Relaxed structures from a DFT study of an N vacancy near the interface of SiO2 on the polar faces of Al0.25Ga0.75N

They can include metastable forms and reference structures, such as a clean host or a free molecule. Learned potentials proposed many of the starting structures, and made any amorphous part.

A periodic cell (Al20Ga59H6N74O73Si33, charge +1), relaxed in r2SCAN:
265
Lattice="11.4786 0 0 -0.4415 11.4701 0 0.8757 -0.6175 24.9292" pbc="T T T"
N 8.546 7.187 0.493
N 2.36 8.852 0.463
N 4.686 11.091 0.605
N 9.471 4.171 0.702
N 3.354 5.732 0.747
N 0.223 6.459 0.736
N 5.469 7.956 0.71
N 6.296 4.909 0.762
N 1.954 0.436 0.883
N 10.442 1.145 0.945
N 7.295 1.923 0.884
N 1.103 3.409 0.87
N 10.821 9.581 0.862
N 7.85 10.353 0.871
N 4.202 2.708 0.961
Ga 10.356 7.728 1.242
Ga 4.153 9.328 1.231
Ga 3.814 0.865 1.335
Ga 8.093 5.418 1.257
Ga 1.985 7.053 1.288
Ga 7.28 8.535 1.312
Al 1.124 10.083 1.289
Ga 6.854 0.104 1.366
Ga 9.088 2.408 1.422
Ga 2.857 3.987 1.445
Ga 11.223 4.713 1.36
Al 5.082 6.193 1.393
Al 0.664 1.671 1.472
Ga 5.976 3.188 1.51
Al 9.557 10.871 1.456
N 10.367 7.741 3.232
N 1.193 10.003 3.217
N 6.86 0.107 3.328
N 3.814 0.874 3.318
N 0.716 1.662 3.341
N 11.262 4.708 3.31
N 8.125 5.467 3.256
N 5.092 6.241 3.303
N 2.061 7.037 3.283
N 7.25 8.503 3.274
N 4.196 9.252 3.252
N 9.541 10.813 3.334
N 9.066 2.424 3.374
N 5.994 3.223 3.429
N 2.896 4.016 3.385
Ga 2.036 0.343 3.893
Ga 9.486 4.233 3.938
Al 6.412 4.995 3.924
Al 3.348 5.77 3.926
Ga 0.258 6.501 3.894
Ga 8.611 7.24 3.9
Al 5.516 8.012 3.88
Al 2.474 8.783 3.903
Ga 10.881 9.518 3.882
Ga 7.758 10.293 3.92
Ga 4.663 11.04 3.943
Ga 10.42 1.142 3.951
Ga 7.3 1.894 3.974
Ga 4.208 2.675 3.965
Ga 1.12 3.452 3.968
N 2.045 0.353 5.848
N 6.439 4.989 5.826
N 3.333 5.78 5.838
N 5.53 8.052 5.809
N 2.52 8.764 5.843
N 10.902 9.528 5.841
N 10.437 1.133 5.898
N 7.3 1.859 5.919
N 4.214 2.672 5.919
N 1.101 3.46 5.907
N 9.559 4.241 5.895
N 0.307 6.469 5.882
N 8.648 7.264 5.863
N 7.748 10.333 5.887
N 4.71 11.029 5.942
Al 6.899 0.106 6.483
Ga 3.79 0.866 6.493
Ga 0.742 1.64 6.501
Ga 9.092 2.426 6.452
Ga 6.007 3.207 6.489
Ga 2.878 3.986 6.482
Al 11.302 4.72 6.487
Ga 8.194 5.485 6.524
Ga 5.121 6.258 6.492
Al 2.041 7.017 6.456
Ga 10.431 7.758 6.483
Ga 7.312 8.531 6.489
Al 4.249 9.266 6.477
Ga 1.18 10.05 6.498
Ga 9.56 10.793 6.466
N 6.92 0.12 8.407
N 9.09 2.416 8.375
N 2.917 3.948 8.427
N 11.323 4.689 8.387
N 2.069 7.017 8.374
N 10.438 7.781 8.438
N 4.316 9.249 8.445
N 9.6 10.781 8.413
N 3.781 0.9 8.483
N 0.807 1.584 8.458
N 5.983 3.24 8.454
N 8.16 5.464 8.488
N 5.188 6.252 8.483
N 7.311 8.511 8.459
N 1.225 10.113 8.479
Ga 10.444 1.145 8.934
Al 4.229 2.703 8.943
Ga 4.703 11.095 8.898
Ga 7.331 1.937 9.014
Ga 9.546 4.187 9.03
Ga 3.395 5.721 9.048
Ga 0.278 6.484 9.006
Ga 2.5 8.792 9.039
Ga 7.835 10.296 9.033
Ga 1.15 3.393 9.098
Al 6.439 4.967 9.124
Ga 8.679 7.255 9.108
Al 5.623 7.986 9.088
Ga 10.95 9.54 9.126
Al 2.078 0.362 9.164
N 10.418 1.202 10.815
N 4.197 2.743 10.773
N 9.555 4.119 10.947
N 0.35 6.516 10.94
N 7.343 1.933 10.988
N 3.345 5.752 11.021
N 8.717 7.248 11.049
N 5.617 8.05 11.046
N 7.918 10.323 10.984
O 4.665 11.038 10.961
N 1.098 3.286 11.081
N 6.418 4.946 11.094
N 2.599 8.756 11.057
N 11.042 9.568 11.103
N 2.115 0.368 11.187
Al 2.063 7.004 11.333
Al 4.323 9.3 11.332
Ga 9.733 10.893 11.477
Ga 7.09 0.162 11.597
Ga 3.846 1.094 11.633
Al 9.13 2.389 11.557
Ga 5.913 3.109 11.557
Ga 11.319 4.698 11.562
Ga 8.267 5.426 11.627
Al 0.599 1.485 11.651
Ga 2.867 3.931 11.654
Ga 7.444 8.539 11.713
Ga 5.098 6.229 11.809
Ga 10.498 7.764 11.778
Ga 1.308 10.002 12.094
O 5.003 1.846 13.001
O 11.336 0.45 13.066
O 9.182 1.912 13.225
H 2.998 3.859 13.165
O 6.254 11.093 13.23
O 11.354 5.148 13.309
H 10.617 7.878 13.303
O 8.636 5.185 13.359
O 7.481 8.757 13.516
O 4.919 6.169 13.628
Si 10.052 0.848 14.072
Si 10.013 5.216 14.19
Si 7.232 10.203 14.181
O 3.023 7.773 14.325
O 8.701 10.97 14.307
Si 2.445 9.311 14.477
O 3.771 10.287 14.547
Si 5.042 2.245 14.609
O 6.21 3.398 14.642
Si 3.939 6.483 14.875
O 3.571 2.739 15.065
O 2.855 5.286 15.147
O 10.019 3.94 15.168
O 9.979 6.529 15.16
O 10.655 1.426 15.443
O 5.431 0.972 15.505
O 6.305 10.139 15.522
O 1.023 3.294 15.655
O 7.554 5.653 15.748
Si 4.844 10.837 15.688
Si 2.56 3.808 15.766
Si 6.914 4.15 15.926
O 1.679 9.424 15.883
Si 10.949 2.937 15.987
Si 8.762 6.687 16.2
O 4.754 6.743 16.297
O 8.447 8.283 16.391
O 7.917 3.091 16.614
O 10.741 9.643 16.59
O 5.667 4.383 16.936
Si 0.743 9.349 17.203
Si 9.271 9.41 17.234
O 4.254 10.516 17.154
O 2.853 3.819 17.328
O 8.411 10.773 17.414
O 10.398 3.013 17.524
Si 5.345 5.843 17.572
O 9.237 6.194 17.668
O 0.852 7.886 17.921
Si 8.816 2.976 17.97
O 1.193 10.496 18.278
O 6.7 6.305 18.389
Si 8.171 0.01 18.73
O 8.502 1.583 18.704
Si 2.951 4.589 18.727
O 4.197 5.633 18.683
O 9.628 8.947 18.75
Si 4.58 10.965 18.69
O 6.6 -0.245 18.755
Si 8.202 5.79 18.849
O 4.279 0.909 18.992
O 8.342 4.171 18.972
O 1.621 5.485 18.962
Si 1.189 7.017 19.268
O 4.148 9.754 19.69
Si 1.447 -0.432 19.817
O 3.189 3.384 19.769
O 2.445 7.722 19.999
O 1.967 1.084 20.064
Si 3.437 1.812 20.058
Si 9.662 9.873 20.093
O 8.349 10.803 20.073
O 8.694 6.476 20.222
O 11.367 6.915 20.236
O 10.918 10.889 20.177
Si 3.062 9.053 20.677
O 1.846 10.114 20.843
Si 9.963 7.144 20.989
O 9.724 8.736 21.228
O 4.317 1.855 21.418
O 5.823 -0.246 22.053
O 3.594 8.636 22.162
Si 5.264 1.177 22.53
O 9.997 6.479 22.491
O 5.385 4.215 23.246
O 6.123 8.672 23.189
O 6.468 1.963 23.298
O 11.49 4.349 23.284
O 1.565 7.34 23.29
O 10.271 1.937 23.396
O 8.816 4.11 23.414
O 2.79 4.708 23.377
O 7.394 6.27 23.421
O 1.605 0.888 23.517
Si 2.746 8.384 23.544
Ga 6.063 10.423 23.513
O 8.256 -0.541 23.58
O 4.686 6.639 23.566
O 8.728 8.345 23.628
O 10.389 10.35 23.62
O 4.182 0.691 23.717
Ga 7.051 3.722 23.722
Ga 1.236 5.593 23.705
Si 8.953 6.755 23.689
O 2.092 9.882 23.7
Si 10.258 3.483 23.809
Ga 11.339 0.596 23.886
Si 4.241 5.094 23.873
Si 6.161 7.268 23.861
Si 2.786 -0.033 24.049
Si 8.915 9.876 24.021
H 8.145 1.272 24.787
H 2.011 2.783 24.774
H 11.642 9.053 24.77
H 5.158 2.117 24.873

A periodic cell (Al20Ga59H6N74O73Si33, net moment 1 μB), relaxed in r2SCAN:
265
Lattice="11.4786 0 0 -0.4415 11.4701 0 0.8757 -0.6175 24.9292" pbc="T T T"
N 2.271 8.839 0.421
N 8.464 7.181 0.498
N 4.591 11.059 0.561
N 9.369 4.159 0.663
N 6.214 4.898 0.721
N 3.266 5.721 0.695
N 0.126 6.448 0.678
N 5.397 7.93 0.662
N 1.844 0.417 0.841
N 7.192 1.905 0.839
N 0.999 3.398 0.821
N 10.722 9.563 0.818
N 7.753 10.322 0.818
N 10.34 1.135 0.905
N 4.099 2.702 0.928
Ga 7.999 5.405 1.244
Ga 1.888 7.031 1.238
Ga 10.262 7.713 1.219
Ga 4.064 9.295 1.188
Ga 6.761 0.087 1.319
Ga 3.711 0.852 1.277
Ga 11.119 4.702 1.315
Ga 7.186 8.516 1.293
Al 1.018 10.066 1.251
Al 0.558 1.662 1.431
Ga 8.979 2.394 1.379
Ga 2.75 3.981 1.399
Al 4.989 6.174 1.355
Al 9.454 10.856 1.409
Ga 5.879 3.174 1.47
N 7.997 5.45 3.23
N 1.936 7.015 3.229
N 10.238 7.723 3.196
N 7.121 8.487 3.237
N 4.07 9.226 3.192
N 1.062 9.984 3.169
N 6.737 0.095 3.27
N 3.687 0.863 3.255
N 0.585 1.656 3.295
N 8.934 2.413 3.322
N 2.769 4.007 3.332
N 11.131 4.695 3.263
N 4.971 6.22 3.258
N 9.407 10.8 3.282
N 5.875 3.214 3.381
Ga 1.904 0.332 3.833
Al 5.387 7.989 3.845
Al 2.344 8.762 3.848
Ga 10.74 9.505 3.836
Ga 10.28 1.132 3.899
Ga 7.171 1.883 3.938
Ga 4.087 2.67 3.908
Ga 0.996 3.447 3.923
Ga 9.355 4.213 3.909
Al 6.281 4.979 3.909
Al 3.226 5.754 3.888
Ga 0.13 6.484 3.852
Ga 8.474 7.224 3.873
Ga 7.621 10.277 3.883
Ga 4.535 11.024 3.876
N 1.877 0.34 5.778
N 10.261 1.123 5.834
N 4.08 2.675 5.846
N 6.282 4.973 5.808
N 3.194 5.762 5.795
N 0.149 6.453 5.828
N 8.473 7.246 5.826
N 5.373 8.027 5.757
N 2.361 8.74 5.775
N 10.72 9.513 5.786
N 7.571 10.31 5.835
N 4.549 11.016 5.844
N 7.146 1.849 5.873
N 0.96 3.458 5.857
N 9.402 4.219 5.86
Al 6.721 0.096 6.434
Ga 3.644 0.867 6.386
Ga 0.56 1.636 6.421
Ga 8.926 2.405 6.448
Ga 2.748 3.968 6.448
Al 11.143 4.703 6.44
Al 1.889 6.987 6.404
Ga 10.256 7.733 6.423
Al 4.098 9.259 6.41
Ga 1.009 10.024 6.404
Ga 9.37 10.789 6.409
Ga 5.86 3.187 6.49
Ga 8.035 5.464 6.507
Ga 4.97 6.25 6.497
Ga 7.131 8.512 6.48
N 6.709 0.117 8.321
N 3.574 0.943 8.32
N 11.144 4.676 8.329
N 1.895 6.971 8.309
N 4.136 9.239 8.327
N 9.355 10.779 8.344
N 0.579 1.597 8.362
N 8.912 2.391 8.372
N 2.783 3.931 8.397
N 10.221 7.745 8.368
N 7.086 8.486 8.447
N 1.004 10.076 8.377
N 5.832 3.216 8.458
N 7.989 5.439 8.462
N 5.02 6.245 8.496
Al 1.88 0.374 8.914
Ga 10.251 1.109 8.932
Al 4.083 2.68 8.944
Ga 0.089 6.473 8.936
Ga 2.355 8.764 8.898
Ga 4.49 11.093 8.909
Ga 0.995 3.399 9.01
Ga 9.374 4.169 9.015
Ga 3.233 5.7 9.047
Ga 10.674 9.522 8.971
Ga 7.568 10.301 9.007
Ga 7.159 1.865 9.068
Al 6.281 4.947 9.146
Ga 8.46 7.235 9.09
Al 5.375 8.015 9.143
N 10.282 1.114 10.837
N 4.088 2.614 10.814
N 1.933 0.344 10.853
N 9.412 4.103 10.933
N 0.132 6.502 10.86
N 2.335 8.72 10.856
N 7.599 10.31 10.912
N 7.242 1.84 11.021
N 0.981 3.3 10.959
N 3.169 5.712 11.044
N 8.484 7.227 11.034
N 10.7 9.544 10.961
N 6.286 4.913 11.122
N 5.306 8.052 11.115
Ga 3.804 0.772 11.176
Al 1.848 6.968 11.258
Ga 1.015 10.026 11.251
Al 0.538 1.528 11.492
Al 9.012 2.36 11.541
Ga 11.187 4.673 11.512
Ga 9.358 10.834 11.459
Ga 5.832 3.049 11.609
Ga 7.167 8.545 11.643
Ga 2.737 3.838 11.662
Ga 8.143 5.4 11.697
Ga 10.27 7.726 11.718
Ga 4.951 6.207 11.831
O 4.503 10.898 11.825
Al 3.921 9.175 11.869
Ga 6.861 0.158 12.027
O 11.747 0.937 13.106
O 5.45 2.066 13.15
O 9.337 2.134 13.235
H 2.816 3.771 13.178
O 11.429 5.159 13.242
H 10.478 7.897 13.226
O 2.916 8.991 13.322
O 8.747 5.308 13.404
O 7.408 8.976 13.415
O 4.951 6.256 13.67
O 9.093 11.053 13.664
Si 10.349 1.078 13.911
Si 7.449 10.523 13.867
Si 10.144 5.246 14.207
Si 5.357 2.43 14.719
O 6.49 3.579 14.95
Si 3.159 9.187 14.92
O 4.226 10.406 14.965
O 3.841 2.852 15.075
O 10.255 3.982 15.211
Si 4.34 6.364 15.164
O 10.201 6.535 15.226
O 3.062 5.34 15.277
O 10.744 1.446 15.433
O 6.861 10.67 15.37
O 3.781 7.838 15.492
O 5.717 1.209 15.707
O 1.272 3.27 15.652
Si 2.787 3.83 15.806
O 1.849 9.492 15.834
Si 5.806 -0.384 15.884
Si 11.194 2.933 15.973
O 7.967 5.478 16.084
Si 7.317 3.987 16.271
O 5.375 6.19 16.421
Si 9.101 6.623 16.394
O 8.668 8.195 16.578
O 10.897 9.664 16.697
O 8.357 2.855 16.776
Si 0.954 9.389 17.185
O 3.134 3.816 17.367
Si 9.46 9.355 17.402
O 5.054 10.616 17.387
O 6.245 4.051 17.498
O 10.828 2.984 17.562
O 8.524 10.66 17.677
Si 5.808 5.567 17.864
O 9.672 6.202 17.854
O 1.058 7.95 17.97
Si 9.294 2.864 18.113
O 1.44 10.55 18.233
O 7.108 6.182 18.662
Si 3.214 4.609 18.753
O 4.535 5.553 18.848
Si 5.44 -0.397 18.941
O 9.117 1.499 18.942
O 1.927 5.57 18.912
O 9.886 8.872 18.895
Si 8.514 0.01 19.031
Si 8.644 5.705 19.011
O 4.479 0.904 19.098
O 8.838 4.092 19.082
O 6.937 0.081 19.269
Si 1.467 7.072 19.289
Si 1.69 -0.383 19.762
O 3.341 3.418 19.817
O 4.516 9.774 19.805
O 2.095 1.163 19.985
O 2.723 7.816 19.98
Si 3.572 1.849 20.076
Si 9.987 9.795 20.229
O 11.195 10.859 20.19
O 8.658 10.694 20.329
O 9.084 6.391 20.398
O 11.728 6.853 20.364
Si 3.329 9.126 20.708
O 2.165 10.245 20.793
Si 10.336 7.091 21.142
O 10.163 8.684 21.366
O 4.345 1.899 21.49
O 5.769 -0.259 22.075
O 3.662 8.684 22.245
Si 5.24 1.16 22.585
O 10.21 6.47 22.672
O 6.163 8.629 23.129
O 5.33 4.171 23.217
O 1.556 7.311 23.207
O 8.771 4.109 23.348
O 11.493 4.227 23.27
O 2.735 4.714 23.316
O 6.441 1.933 23.361
O 10.156 1.905 23.367
O 7.413 6.252 23.381
O 8.181 -0.564 23.547
O 1.525 0.883 23.468
O 4.685 6.601 23.507
O 8.735 8.327 23.54
Si 2.686 8.389 23.527
Ga 5.998 10.361 23.506
Ga 1.161 5.573 23.649
O 1.978 9.867 23.647
O 10.317 10.352 23.596
O 4.109 0.656 23.718
Ga 7.009 3.722 23.702
Si 8.967 6.746 23.688
Si 10.191 3.452 23.773
Si 4.188 5.076 23.82
Si 6.152 7.229 23.811
Ga 11.259 0.595 23.852
Si 2.692 -0.051 24.008
Si 8.844 9.856 23.976
H 8.029 1.262 24.743
H 1.9 2.774 24.724
H 11.54 9.033 24.726
H 5.067 2.134 24.845

A periodic cell (Al20Ga59H6N74O73Si33, charge -1), relaxed in r2SCAN:
265
Lattice="11.4786 0 0 -0.4415 11.4701 0 0.8757 -0.6175 24.9292" pbc="T T T"
N 2.337 8.817 0.437
N 8.518 7.151 0.501
N 4.656 11.05 0.569
N 9.443 4.14 0.667
N 6.272 4.876 0.731
N 3.329 5.696 0.711
N 0.196 6.427 0.693
N 5.447 7.918 0.678
N 1.921 0.407 0.846
N 7.263 1.893 0.846
N 1.074 3.378 0.834
N 10.792 9.542 0.829
N 7.819 10.32 0.847
N 10.417 1.116 0.909
N 4.168 2.676 0.925
Ga 10.331 7.691 1.23
Ga 4.128 9.287 1.212
Ga 6.824 0.077 1.34
Ga 3.781 0.833 1.304
Ga 11.195 4.681 1.334
Ga 8.064 5.378 1.255
Ga 1.958 7.013 1.266
Ga 7.249 8.502 1.302
Al 1.093 10.052 1.262
Al 0.637 1.642 1.448
Ga 9.056 2.375 1.39
Ga 2.827 3.953 1.423
Al 5.054 6.155 1.371
Al 9.531 10.839 1.423
Ga 5.942 3.153 1.484
N 8.082 5.426 3.233
N 2.025 6.995 3.247
N 10.329 7.7 3.2
N 7.208 8.463 3.242
N 4.157 9.211 3.204
N 1.158 9.968 3.177
N 6.825 0.077 3.283
N 3.775 0.839 3.268
N 0.683 1.631 3.308
N 9.029 2.393 3.327
N 11.226 4.674 3.274
N 5.053 6.2 3.268
N 9.507 10.779 3.289
N 5.95 3.191 3.39
N 2.86 3.979 3.352
Ga 2.003 0.309 3.877
Ga 10.381 1.11 3.915
Ga 7.261 1.87 3.944
Ga 9.449 4.196 3.919
Al 6.365 4.956 3.916
Al 3.311 5.728 3.915
Ga 0.221 6.464 3.879
Ga 8.57 7.201 3.881
Al 5.472 7.971 3.857
Al 2.435 8.744 3.875
Ga 10.843 9.482 3.85
Ga 7.721 10.257 3.884
Ga 4.623 11.006 3.905
Ga 4.168 2.632 3.95
Ga 1.086 3.42 3.951
N 2.006 0.315 5.816
N 10.387 1.101 5.841
N 6.379 4.951 5.805
N 3.289 5.731 5.817
N 0.261 6.435 5.847
N 8.594 7.219 5.826
N 5.474 8.007 5.76
N 2.473 8.72 5.793
N 10.85 9.486 5.789
N 7.703 10.285 5.825
N 7.255 1.842 5.867
N 4.166 2.617 5.884
N 1.061 3.431 5.878
N 9.515 4.207 5.858
N 4.67 10.989 5.855
Al 6.849 0.075 6.415
Ga 9.048 2.39 6.432
Al 2 6.975 6.441
Al 4.207 9.244 6.446
Ga 9.512 10.762 6.415
Ga 3.771 0.8 6.507
Ga 0.689 1.604 6.47
Ga 5.942 3.166 6.493
Ga 2.847 3.93 6.489
Al 11.254 4.686 6.465
Ga 8.137 5.44 6.507
Ga 5.07 6.228 6.503
Ga 10.374 7.721 6.456
Ga 7.245 8.485 6.455
Ga 1.129 10.004 6.462
N 6.92 0.108 8.268
N 9.059 2.393 8.342
N 11.264 4.665 8.35
N 2.016 6.965 8.345
N 4.261 9.213 8.347
N 9.551 10.749 8.339
N 0.729 1.56 8.4
N 5.902 3.196 8.444
N 2.886 3.878 8.427
N 10.357 7.739 8.396
N 7.22 8.454 8.405
N 1.146 10.053 8.413
N 3.762 0.807 8.452
N 8.088 5.413 8.453
N 5.126 6.222 8.486
Ga 10.381 1.095 8.934
Ga 7.771 10.253 8.914
Ga 7.286 1.903 8.964
Al 4.167 2.586 9.007
Ga 9.489 4.164 9.017
Ga 0.213 6.458 8.977
Ga 2.476 8.768 8.98
Al 2.014 0.324 9.085
Ga 1.093 3.363 9.064
Al 6.368 4.921 9.138
Ga 3.34 5.663 9.057
Ga 8.588 7.209 9.075
Al 5.511 7.992 9.105
Ga 10.866 9.508 9.076
Ga 4.771 11.026 9.084
N 10.299 1.128 10.83
N 4.093 2.522 10.842
N 7.811 10.239 10.829
N 7.287 1.887 10.91
N 9.483 4.105 10.928
N 0.267 6.504 10.903
N 1.894 0.333 10.974
N 1.018 3.284 11.012
N 3.266 5.69 11.031
N 8.601 7.196 11.003
N 2.511 8.751 10.96
N 6.336 4.904 11.095
N 5.447 8.107 11.067
N 10.867 9.53 11.052
Ga 6.828 0.034 11.229
Al 1.996 6.992 11.261
Ga 9.512 10.821 11.442
Al 9.03 2.364 11.515
Ga 11.258 4.679 11.545
Al 4.182 9.542 11.45
Al 0.535 1.497 11.565
Ga 5.823 3.016 11.582
Ga 7.312 8.508 11.623
Ga 3.775 0.685 11.71
Ga 2.813 3.793 11.66
Ga 8.186 5.385 11.651
Ga 10.378 7.725 11.738
Ga 1.171 10.035 11.744
Ga 5.016 6.231 11.804
O 6.185 11.05 12.971
O 11.544 0.862 13.148
O 5.232 2.11 13.108
O 9.228 2.175 13.223
H 2.819 3.798 13.183
O 11.355 5.145 13.293
H 10.487 7.823 13.257
O 8.656 5.298 13.39
O 7.559 8.827 13.408
O 1.666 9.679 13.485
O 4.938 6.143 13.639
O 8.814 11.106 13.782
Si 7.295 10.328 13.914
Si 10.144 1.072 13.951
Si 10.041 5.274 14.203
O 3.22 7.821 14.591
Si 5.198 2.395 14.684
Si 2.631 9.335 14.717
O 3.936 10.318 14.758
O 6.337 3.554 14.852
Si 4.054 6.467 14.95
O 3.704 2.816 15.166
O 2.906 5.324 15.211
O 10.055 6.585 15.203
O 10.092 4.046 15.253
O 6.581 10.392 15.377
O 10.542 1.491 15.467
O 5.574 1.093 15.563
O 1.098 3.267 15.674
Si 5.082 10.956 15.717
Si 2.623 3.836 15.8
O 7.696 5.672 15.942
Si 11.006 2.971 15.999
Si 7.072 4.167 16.139
O 1.874 9.46 16.133
Si 8.904 6.731 16.308
O 4.94 6.633 16.356
O 8.557 8.321 16.523
O 10.829 9.711 16.692
O 8.081 3.071 16.761
O 5.881 4.341 17.233
O 4.672 10.568 17.237
Si 0.822 9.393 17.326
O 2.887 3.9 17.377
Si 9.366 9.461 17.353
O 10.57 3.055 17.581
O 8.464 10.796 17.576
Si 5.494 5.841 17.698
O 9.4 6.266 17.784
O 0.865 7.921 18.038
Si 9.012 3.005 18.087
O 1.238 10.538 18.416
O 6.833 6.357 18.527
Si 5.204 -0.433 18.78
Si 3.047 4.652 18.771
O 4.293 5.698 18.767
Si 8.318 0.083 18.909
O 8.765 1.627 18.879
Si 8.345 5.835 18.939
O 9.769 9.014 18.869
O 6.735 -0.029 19.04
O 4.315 0.912 19.012
O 8.53 4.22 19.068
O 1.73 5.546 19.068
Si 1.275 7.069 19.361
O 4.303 9.786 19.73
O 3.309 3.436 19.796
Si 1.547 -0.351 19.928
O 2.517 7.836 20.049
O 2.017 1.189 20.106
Si 3.51 1.86 20.068
Si 9.8 9.905 20.23
O 8.486 10.831 20.234
O 8.805 6.52 20.325
O 11.489 6.915 20.369
O 11.047 10.924 20.376
Si 3.193 9.137 20.725
O 2.047 10.266 20.929
Si 10.079 7.158 21.092
O 9.865 8.747 21.34
O 4.389 1.876 21.425
O 5.823 -0.278 22.053
O 3.661 8.669 22.219
Si 5.278 1.144 22.54
O 10.077 6.465 22.582
O 6.156 8.62 23.144
O 5.375 4.17 23.219
O 1.596 7.295 23.23
O 6.475 1.923 23.32
O 11.499 4.28 23.254
O 2.78 4.674 23.336
O 10.245 1.9 23.362
O 8.808 4.079 23.369
O 7.402 6.225 23.402
O 1.579 0.849 23.466
O 4.69 6.595 23.528
Si 2.742 8.36 23.543
Ga 6.043 10.363 23.506
O 8.234 -0.583 23.551
O 8.713 8.305 23.621
O 10.364 10.319 23.613
O 4.155 0.648 23.682
Ga 7.045 3.698 23.711
Ga 1.222 5.558 23.669
Si 8.952 6.719 23.71
O 2.039 9.838 23.692
Si 10.243 3.447 23.78
Si 4.229 5.055 23.842
Si 6.162 7.224 23.833
Ga 11.316 0.566 23.861
Si 2.755 -0.071 24.015
Si 8.89 9.84 24.007
H 8.103 1.245 24.75
H 1.983 2.754 24.738
H 11.614 9.011 24.737
H 5.128 2.097 24.84
